DFT results

Ba₂Ag₂S₂Se [C2/m, no. 12]
functional: SevenNet-l3i5 (machine-learned potential)
ΔH_f: -1.24 eV atom⁻¹

HfIr3 [Pm-3m], +0.75% shear strain between [001] and [110]
functional: r2SCAN meta-GGA
remark: without LO-TO splitting
highest phonon wavenumber at q = 0 (without LO–TO splitting): 175 1/cm